DFT results

Crystal  Symmetry  System  Method  Remark  Result
cubic Li2PdIn  F-43m  -1% axial strain in the [111] direction  PET-OMat-S (machine-learned potential)  -  atomic volume 16 Å3/atom
monoclinic InGa2N3  Cm  -  GGA-PBEsol  doubtful  reciprocal of the direction-averaged inverse hole effective mass 0.231 m_0
rhombohedral ordered PbSe0.2Te0.8  R-3m  -1.5% axial strain in the [11-20] direction  GGA-PBEsol  -  calculated minimum direct band gap 0.540 eV
orthorhombic TiTaNbRu3  Amm2  -  r²SCAN  -  atomic volume 15 Å3/atom
hexagonal Ca2Hg2CTe  P-6  -  PET-OMat-S (machine-learned potential)  -  lowest q = 0 optical phonon frequency ν_opt (minus sign if imaginary) -107.4 cm-1
Pb2TiSnO6  P4mm  -2% uniaxial strain along [110]  DFT-LDA  doubtful: it relaxed to a cell whose proportions differ from the given one's by over 8%  calculated minimum direct band gap 2.528 eV
monoclinic ordered In0.5Al0.5N  Cm  -  DFT-LDA  -  minimum first-shell distance around In 2.078 Å; largest In–ligand distance in the first coordination shell 2.153 Å
tetragonal Ge2HfNbO6  P4/mmm  -  r2SCAN+rVV10  -  DOS near E_F (about ±0.2 eV) 0.350 states/eV per atom
tetragonal La2RuNi3Si4  P4mm  -  GGA-PBE  -  largest atomic spin magnetic moment 0.000 μB
cubic HfPtSi  F-43m  (110) biaxial strain, ε = +1%  GGA-PBE  without LO-TO splitting  top zone-centre optical mode 256 cm-1
rhombohedral Li3Ru3PdO8  R-3m  in the Li3Fe3PdO8 lattice  GGA-PBEsol  -  spin polarisation of the electronic states near the Fermi level -51.45 %; largest atomic spin magnetic moment 0.703 μB
trigonal Mn2SbBr  P3m1  -  rVV10  doubtful: differences from other cells or methods may come from unequal k-meshes, smearings or other settings  largest atomic spin magnetic moment 3.394 μB